Calculated properties

Ba2AsPBr2 (P1), 1 + 1 superlattice / WC (remark: doubtful: it includes the strain energy of another functional's geometry) / enthalpy of formation: -1.14 eV/atom
CuGeO2 (P3m1, No. 156) / DFT (LDA) / enthalpy of formation: -0.86 eV/atom
MnFeCo6 (Pmm2), 1 + 1 superlattice / optB86b-vdW (remark: doubtful) / total magnetic moment per atom: 1.01 μB per atom
Mg2LiAu (R-3m, No. 166), 2 + 2 superlattice / DFT (PBEsol) / cell volume per atom: 18.1 A^3/atom
table salt / DFT (PBEsol) / relative permittivity εr (electronic contribution, averaged over directions): 2.566 / n_avg (long-wavelength limit, mean over directions): 1.602 / double refraction (ne − no): 0.000 [experiment: electronic permittivity = 2.35, refractive index = 1.5443 (halite, at 589 nm, 291 K)]
In2AlGaSSe3 (P3m1, No. 156), 2 + 2 superlattice / HSE06@PBE / theoretical bandgap: 1.27 eV
PtPdSe4 (P2/m, No. 10) / rVV10 / near-Fermi-level density of states (DOS, window half-width ≈ 0.4 eV): 0.345 states/eV per atom
GST124, free-standing 2D crystal / PBE+D2 (remark: doubtful) / ionization potential: 4.53 eV
bismuth trisulfide, free-standing 2D crystal, two layers, parallel, S over a deeper S / PBE+D3(BJ) / electron affinity: 5.30 eV
CuPt (P4/mmm, No. 123), 1 + 1 superlattice / AM05 / ħω_p (directional average): 6.494 eV / basal-plane Drude plasma energy ħω_p: 6.786 eV / c-axis Drude plasma frequency: 5.867 eV / orientation-averaged ρλ product: 6.787 10⁻¹⁶ Ω m² / bulk resistivity × MFP, basal plane: 6.020 10⁻¹⁶ Ω m² / ρ0 × λ (∥ c): 9.105 10⁻¹⁶ Ω m²
hafnium diselenide, free-standing 2D crystal, two layers, parallel, Se over Se / DFT (LDA) / theoretical bandgap: 0.34 eV
ordered Sn0.5Ge0.5Te (Cm, No. 8) / DFT (PBE) / average bond length from Te to its 3 closest atoms: 2.971 Å
Sr2MnWO6 (Fm-3m, No. 225) / HSEsol / total magnetic moment per atom: 0.50 μB per atom
ordered Ta0.5Nb0.5N (P321, No. 150) / DFT (PBEsol) / near-Fermi-level density of states (DOS, window half-width ≈ 0.4 eV): 0.122 states/eV per atom
tungsten telluride, free-standing 2D crystal, two layers, turned 180°, Te over a hollow / rev-vdW-DF2 / lattice parameter along the a axis: 3.539 Å / ⟨dNN⟩: 2.733 Å / thickness excluding van der Waals radii: 10.96 Å / interlayer separation d (center to center): 7.332 Å
In2GaAlAs2P2 (Pmm2, No. 25), 2 + 2 superlattice / DFT (PBE) / cell volume per atom: 24.9 A^3/atom
indium monotelluride, free-standing 2D crystal, two layers, turned 180°, Te over Te / PBE+D3(BJ) / ionization potential: 5.19 eV
chromium disulfide (I-42d, No. 122) / DFT (LDA) / total magnetic moment per atom: 0.66 μB per atom
GaBP2O8 (P-4, No. 81), 1 + 1 superlattice / DFT (PBEsol) / enthalpy of formation: -2.28 eV/atom
ZrAsBr, free-standing 2D crystal / PET-OMat-S+D3(BJ) (machine-learned potential) / enthalpy of formation: -0.92 eV/atom
GeBrI, free-standing 2D crystal, two layers, parallel, I over Ge / GLLB-SC / theoretical lowest direct bandgap: 3.513 eV
fcc calcium / DFT (PBE) / near-Fermi-level density of states (DOS, window half-width ≈ 0.4 eV): 1.189 states/eV per atom
Ge4S2TeSe (Pm), 1 + 1 superlattice / DFT (PBEsol) / crystal density: 5.372 g/cm³ / ⟨dNN⟩: 2.589 Å / lattice parameter along the a axis: 6.729 Å / b-axis length: 3.909 Å / c-axis length: 6.981 Å / conventional unit-cell parameter β: 109.1 °
Ti4Ta2AlCrC4 (P-3m1), 2 + 2 superlattice / PET-OMat-S (machine-learned potential) / Voigt–Reuss–Hill shear modulus: 114.6 GPa / modulus of elasticity (Hill average): 288.6 GPa
ordered Zr0.5Ti0.5Br, free-standing 2D crystal, two layers, turned 180°, Br over Ti / DFT (r2SCAN) (remark: doubtful) / E_vac − EF: 4.16 eV
Zn4SSeTe2 (P4mm, No. 99) / DFT (LDA) / near-Fermi-level density of states (DOS, window half-width ≈ 0.4 eV): 0.219 states/eV per atom
Nb2CO (R-3m, No. 166) / WC / theoretical bandgap: 0.00 eV
InGaSeTe, free-standing 2D crystal, two layers, parallel, Se over Te / PBE+D3(BJ) (remark: doubtful) / electron affinity: 3.71 eV
thorium nitride bromide (P4/nmm, No. 129) / PET-MAD-S 1.6 (machine-learned potential) / cell volume per atom: 21.8 A^3/atom
SnGeS2Se2 (P3m1), 1 + 1 superlattice / hybrid DFT (HSE06) / theoretical bandgap: 0.71 eV
ScAlB2N4 (P3m1, No. 156), 2 + 2 superlattice / DFT (PBEsol) / crystal density: 3.454 g/cm³ / ⟨dNN⟩: 1.667 Å / lattice parameter along the a axis: 2.921 Å / c-axis length: 19.46 Å / average bond length from Al to its 4 closest atoms: 1.838 Å / average bond length from Sc to its 4 closest atoms: 1.998 Å
MnPtTe2 (Pmma, No. 51) / DFT (PBEsol) / enthalpy of formation: -0.08 eV/atom